{"formula": "ordered PtGe0.125Si0.875", "sg": "Pm, No. 6", "case": "+2.4% biaxial strain parallel to (001)", "xc": "vdW-DF-cx", "near-Fermi-level density of states (DOS, window half-width ≈ 0.4 eV) [states/eV per atom]": 0.284}
{"formula": "Te2SO9", "sg": "Cmmm, No. 65", "case": "at 16 GPa", "xc": "DFT (PBE)", "near-Fermi-level density of states (DOS, window half-width ≈ 0.4 eV) [states/eV per atom]": 0.164}
{"formula": "Ir2PdGeSi2", "sg": "P4mm, No. 99", "case": "at 4 GPa", "xc": "DFT (r2SCAN)", "near-Fermi-level density of states (DOS, window half-width ≈ 0.4 eV) [states/eV per atom]": 0.445}
{"formula": "Ag3Ir3Mo2W4", "sg": "Pm, No. 6", "case": "-3% biaxial strain parallel to (001)", "xc": "DFT (PBEsol)", "near-Fermi-level density of states (DOS, window half-width ≈ 0.4 eV) [states/eV per atom]": 0.618, "ΔE vs. the undeformed cell [meV per atom]": 45.76, "⟨σ∥⟩ (tension positive) [GPa]": -15.76}
{"formula": "MoSn3Se6Te2", "sg": "Pm, No. 6", "xc": "DFT (LDA)", "near-Fermi-level density of states (DOS, window half-width ≈ 0.4 eV) [states/eV per atom]": 0.472}
{"formula": "VNbO4", "sg": "Pmn21, No. 31", "case": "uniaxially strained by +2.25% along [010]", "xc": "DFT (PBEsol)", "near-Fermi-level density of states (DOS, window half-width ≈ 0.4 eV) [states/eV per atom]": 0.440, "spin polarization around the Fermi energy [%]": 64.46, "maximum local spin moment [μB]": 1.592, "ΔE vs. the undeformed cell [meV per atom]": 2.223, "σ (uniaxial, tension positive) [GPa]": 3.105}
{"formula": "ordered Pt2Ge0.25Si0.75", "sg": "P2/m, No. 10", "case": "+1% biaxial strain parallel to (001)", "xc": "DFT (PBEsol)", "near-Fermi-level density of states (DOS, window half-width ≈ 0.4 eV) [states/eV per atom]": 0.275, "ΔE vs. the undeformed cell [meV per atom]": 3.394, "⟨σ∥⟩ (tension positive) [GPa]": 3.324}
{"formula": "Si3C2Ge", "sg": "Cm", "xc": "DFT (PBE)", "near-Fermi-level density of states (DOS, window half-width ≈ 0.4 eV) [states/eV per atom]": 0.148}
{"formula": "AlAg2Li", "sg": "P4/mmm, No. 123", "case": "ordering with P4/mmm symmetry, 67% of pairs unlike", "xc": "TPSS", "remark": "doubtful", "near-Fermi-level density of states (DOS, window half-width ≈ 0.4 eV) [states/eV per atom]": 0.238}
{"formula": "ReMoS3Se", "sg": "Pmm2, No. 25", "case": "uniaxially strained by -1.6% along [010]", "xc": "rev-vdW-DF2", "near-Fermi-level density of states (DOS, window half-width ≈ 0.4 eV) [states/eV per atom]": 0.445, "ΔE vs. the undeformed cell [meV per atom]": 0.997, "σ (uniaxial, tension positive) [GPa]": -0.972}
{"formula": "ReMoS2Se2", "sg": "P3m1, No. 156", "xc": "DFT (PBE)", "near-Fermi-level density of states (DOS, window half-width ≈ 0.4 eV) [states/eV per atom]": 0.424}
{"formula": "Co3Pd3GeSi2", "sg": "P-6, No. 174", "case": "collinear AFM, moments changing sign from one (0001) plane to the next", "xc": "DFT (PBEsol)", "near-Fermi-level density of states (DOS, window half-width ≈ 0.4 eV) [states/eV per atom]": 0.909, "maximum local spin moment [μB]": 0.441}
{"formula": "Mo2WNbS8", "sg": "P3m1, No. 156", "case": "uniaxially strained by +1.5% along [1-100]", "xc": "PBE+D3(BJ)", "remark": "doubtful", "near-Fermi-level density of states (DOS, window half-width ≈ 0.4 eV) [states/eV per atom]": 0.187}
{"formula": "Ta3Se8", "sg": "R-3, No. 148", "xc": "DFT (PBE)", "near-Fermi-level density of states (DOS, window half-width ≈ 0.4 eV) [states/eV per atom]": 0.471}
{"formula": "WS2 (tungsten disulfide)", "sg": "Pa-3, No. 205", "xc": "SCAN", "near-Fermi-level density of states (DOS, window half-width ≈ 0.4 eV) [states/eV per atom]": 1.001}
{"formula": "Ta2ZrC3", "sg": "C2/m, No. 12", "xc": "revPBE", "near-Fermi-level density of states (DOS, window half-width ≈ 0.4 eV) [states/eV per atom]": 0.286}
{"formula": "Sr3MgFe2O6", "sg": "P4/mmm", "xc": "DFT (LDA)", "near-Fermi-level density of states (DOS, window half-width ≈ 0.4 eV) [states/eV per atom]": 0.383, "spin polarization around the Fermi energy [%]": -62.72, "maximum local spin moment [μB]": 2.246}
{"formula": "Fe3O4 (iron(II,III) oxide)", "sg": "F-43m, No. 216", "xc": "DFT (PBE)", "near-Fermi-level density of states (DOS, window half-width ≈ 0.4 eV) [states/eV per atom]": 0.629, "spin polarization around the Fermi energy [%]": -50.84, "maximum local spin moment [μB]": 3.417, "experiment": "Fe3O4 (Fd-3m): ordered moment = 3.82 μB (single crystal, for Fe, 298 K, A (tetrahedral) site, 1.2% Ti, room temperature uncertain)"}
{"formula": "AlMg5Li6", "sg": "P3m1, No. 156", "xc": "DFT (PBEsol)", "near-Fermi-level density of states (DOS, window half-width ≈ 0.4 eV) [states/eV per atom]": 0.347}
{"formula": "CuInO", "sg": "Aem2, No. 39", "xc": "DFT (r2SCAN)", "near-Fermi-level density of states (DOS, window half-width ≈ 0.4 eV) [states/eV per atom]": 0.164}
{"formula": "ordered Ta0.25Nb0.75Se2", "sg": "P2/m, No. 10", "case": "in the TaNb3S8 lattice", "xc": "PBE+D3(BJ)", "remark": "doubtful: the average over energy may be far from the value at the Fermi level itself, and can even change the other way", "near-Fermi-level density of states (DOS, window half-width ≈ 0.4 eV) [states/eV per atom]": 0.503}
{"formula": "AlWTiC", "sg": "P-3m1, No. 164", "xc": "DFT (LDA)", "near-Fermi-level density of states (DOS, window half-width ≈ 0.4 eV) [states/eV per atom]": 0.373}
{"formula": "Mo2Re2SSe7", "sg": "P3m1", "case": "at 4 GPa", "xc": "r2SCAN+D3(BJ)", "near-Fermi-level density of states (DOS, window half-width ≈ 0.4 eV) [states/eV per atom]": 0.530}
{"formula": "Ta3CN2", "sg": "Amm2, No. 38", "case": "uniaxially strained by +2.25% along [010]", "xc": "rev-vdW-DF2", "near-Fermi-level density of states (DOS, window half-width ≈ 0.4 eV) [states/eV per atom]": 0.233}
{"formula": "Nb5ZrCN5", "sg": "P4mm, No. 99", "xc": "DFT (PBE)", "near-Fermi-level density of states (DOS, window half-width ≈ 0.4 eV) [states/eV per atom]": 0.445}
{"formula": "AgAlS2", "sg": "Pm", "xc": "DFT (PBE)", "remark": "doubtful: the average over energy may be far from the value at the Fermi level itself, and can even change the other way", "near-Fermi-level density of states (DOS, window half-width ≈ 0.4 eV) [states/eV per atom]": 0.407}
{"formula": "ordered Cu2Sb0.25As0.75", "sg": "Amm2, No. 38", "case": "+1% biaxial strain parallel to (010)", "xc": "DFT (r2SCAN)", "near-Fermi-level density of states (DOS, window half-width ≈ 0.4 eV) [states/eV per atom]": 0.305, "ΔE vs. the undeformed cell [meV per atom]": 1.500, "⟨σ∥⟩ (tension positive) [GPa]": 1.678}
{"formula": "PdCoSi", "sg": "P-62m, No. 189", "case": "moments aligned ferromagnetically", "xc": "DFT (PBEsol)", "near-Fermi-level density of states (DOS, window half-width ≈ 0.4 eV) [states/eV per atom]": 0.815, "spin polarization around the Fermi energy [%]": -28.88, "maximum local spin moment [μB]": 0.423}
{"formula": "AlTaN2", "sg": "P-6, No. 174", "xc": "DFT (PBE)", "near-Fermi-level density of states (DOS, window half-width ≈ 0.4 eV) [states/eV per atom]": 0.202}
{"formula": "Pd2PtTiGe2", "sg": "P2/m, No. 10", "case": "in the ZrPtPd2Ge2 lattice", "xc": "DFT (PBEsol)", "near-Fermi-level density of states (DOS, window half-width ≈ 0.4 eV) [states/eV per atom]": 0.708}
{"formula": "Ni13Y3B2", "sg": "P6/mmm, No. 191", "xc": "DFT (r2SCAN)", "near-Fermi-level density of states (DOS, window half-width ≈ 0.4 eV) [states/eV per atom]": 0.670, "spin polarization around the Fermi energy [%]": -27.37, "maximum local spin moment [μB]": 0.393}
{"formula": "Re2W2Se7Te", "sg": "P3m1, No. 156", "xc": "PBE+D3(BJ)", "near-Fermi-level density of states (DOS, window half-width ≈ 0.4 eV) [states/eV per atom]": 0.479, "spin polarization around the Fermi energy [%]": 16.38, "maximum local spin moment [μB]": 0.353}